{"formula": "HI adsorbate on the Co/Si-terminated CoSi₂(110) facet", "xc": "RPBE//rev-vdW-DF2", "remark": "the same calculation in rev-vdW-DF2 missed its lab check; some starts fell apart, so it may be short-lived", "energy of adsorption (negative = exothermic) [eV]": -0.09}
{"formula": "amorphous indium gallium zinc oxide with an atomic ratio of In:Ga:Zn = 3:1:1", "case": "Ga atom (bonded to 4 O; 3.86 Å from the defect) at an O vacancy holding one H (charge -1; as H on metal; the missing O was bonded to 3 In and 1 Ga; nearest metals Ga at 1.4 Å, In at 2.0 Å, In at 2.5 Å, In at 3.6 Å and Ga at 3.9 Å)", "xc": "HSE06 on r²SCAN geometries", "remark": "such values missed their lab check; a learned potential made the glass; metals trap two of the electrons, and in HSE06 such forms are almost never as stable as charge +1", "⁷¹Ga quadrupole coupling C_Q (eQV_zz/h) [MHz]": 9.7}
{"formula": "titanium(III) nitride", "sg": "Fm3̄m", "case": "substitutional Si on the Ti site at the maximum of the generalized stacking fault energy (GSFE) curve for 1/2[11̄0] slip on the (110) plane", "xc": "r²SCAN", "remark": "not checked against measurements; the reference site may not be converged", "E_seg at the site nearest the fault plane, negative for binding [eV]": -0.366}
{"formula": "the gas-phase reaction SiCl3CH2CHCH2 → CH2CHCH2Cl + SiCl2", "xc": "CCSD(T)//PBE0-D3(BJ)", "remark": "not checked against measurements", "ΔrH(298 K) [kJ mol⁻¹]": 307.9}
{"formula": "the gas-phase reaction AsMe → As + Me", "xc": "a collision-limit estimate on ωB97M(2)//PBE0-D3(BJ)", "remark": "not checked against measurements", "maximum possible log10 k∞ at 200 °C, k∞ in s⁻¹": -10.1, "maximum possible log10 k∞ at 300 °C, k∞ in s⁻¹": -5.5, "maximum possible log10 k∞ at 400 °C, k∞ in s⁻¹": -2.3}
{"formula": "polar orthorhombic (space group No. 29) Hf₀.₅Zr₀.₅O₂ co-substituted with Gd (6.25% of cation sites) and Ga (6.25% of cation sites) plus compensating O-site vacancies (3.12% of O sites)", "case": "0 GPa, Hf₁₄Zr₁₄Gd₂Ga₂O₆₂ quasirandom supercell, single configuration, single domain, 1-axis on the long axis, 3-axis on the polarization vector as defined from cubic fluorite", "xc": "r²SCAN+rVV10", "remark": "not checked against measurements", "second-order elastic constant C44 [GPa]": 76, "second-order elastic constant C55 [GPa]": 67, "second-order elastic constant C66 [GPa]": 105}
{"formula": "reaction Al(acac)(CH3)* → Al(acac)* + CH3* on Al/Sc-terminated Al3Sc(111)", "case": "acac: acetylacetonate", "xc": "harmonic transition-state theory on RPBE//rev-vdW-DF2", "log10 kf(200 °C) in s⁻¹": 6.5, "log10 kf(300 °C) in s⁻¹": 7.7, "log10 kf(400 °C) in s⁻¹": 8.6, "log10 of the reverse rate coefficient in s⁻¹ per surface site at 300 °C, for unit coverages of the reacting species": 6.8}
{"formula": "bare monoclinic HfO2(-111)", "case": "one impact of a neutral 5 eV O atom, incident along the normal, aimed at a point 0.1 Å from the highest Hf atom, on a line that passes 1.69 Å from O at the top and 0.10 Å from Hf 0.9 Å below the top, slab at 0 K, depths below the host's highest atom, negative above it", "xc": "r²SCAN molecular dynamics", "remark": "one trajectory, not a mean", "depth z of the projectile 1.2 fs into the simulation [Å]": -3.16, "depth z of the projectile 9.2 fs into the simulation [Å]": -2.53, "depth z of the projectile 17.1 fs into the simulation [Å]": -1.90, "depth z of the projectile 24.7 fs into the simulation [Å]": -1.27, "depth z of the projectile 34.5 fs into the simulation [Å]": -0.62, "depth z of the projectile 45.4 fs into the simulation [Å]": -1.07}
{"formula": "amorphous indium gallium zinc oxide with an atomic ratio of In:Ga:Zn = 2:1:1", "case": "O atom (bonded to 2 In and 1 Zn at 1.88 to 2.09 Å), defect-free, melt-quenched sample 7", "xc": "r²SCAN", "remark": "such values missed their lab check; a learned potential made the glass", "oxygen-17 quadrupolar coupling C_Q [MHz]": 3.58, "η (EFG)": 0.21}
{"formula": "3-layer stack of BN in Ab Bc Ca stacking", "case": "sites labeled bottom to top, uppercase for anions and lowercase for cations", "xc": "optB86b-vdW", "remark": "not checked against measurements", "lattice constant a (taken from the isolated layer and kept fixed) [Å]": 2.510, "interlayer binding energy per interface [meV Å⁻²]": 24.95, "electrostatic potential jump from the vacuum below to the vacuum above [mV]": 284.7, "2D polarization Pz (+z upward, normal to the layers) [pC/m]": 2.521}
{"formula": "pseudomorphic Pd film on Rh(100)", "xc": "GGA-PBEsol", "remark": "the same calculation in r2SCAN+rVV10 missed its lab check on wetting", "film growth energy per atom for ML 1 with unstrained bulk metal as the reference (negative sign = wetting) [eV]": -0.36, "formation energy per atom of monolayer 2 relative to the unstrained bulk metal [eV]": 0.00, "formation energy per atom of monolayer 3 relative to the unstrained bulk metal [eV]": 0.04, "Δγ = (EML/sub − E_sub − N E_bulk)/A [J/m2]": -0.81, "energy released per atom on forming the first monolayer from free gas-phase atoms (positive if exothermic) [eV]": 4.80, "E_buried − E_overlayer per film atom, for the first monolayer under the top substrate layer [eV]": 0.62}
{"formula": "low quartz (silicon(IV) oxide)", "case": "Os-on-Si substitution (Os_Si), spin state with total moment 3 μB for defect charge -1 and 2 μB for defect charge -2, metastable form of the defect at charge -1", "xc": "r²SCAN", "remark": "such values missed their lab check", "relaxation energy in charge state -1, from the equilibrium geometry of charge state -2 [eV]": 1.34, "Huang–Rhys S of the final charge state -1 after a vertical transition at the geometry of charge state -2": 54, "effective mode energy in charge state -1, one-dimensional -1/-2 configuration coordinate [meV]": 20, "relaxation energy in charge state -2, from the equilibrium geometry of charge state -1 [eV]": 1.19, "Huang–Rhys S of the final charge state -2 after a vertical transition at the geometry of charge state -1": 37, "effective mode energy in charge state -2, one-dimensional -1/-2 configuration coordinate [meV]": 25}